Task: estimate the r2SCAN+D3(BJ)-ATM result for Rb2TeBrCl5 (Cm) (remark: doubtful: it includes the strain energy of another functional's geometry).
Answer: excess enthalpy over a mechanical mixture of I4/m Rb$_{2}$TeBr$_{6}$ and I4/m Rb$_{2}$TeCl$_{6}$ 3.559 meV/atom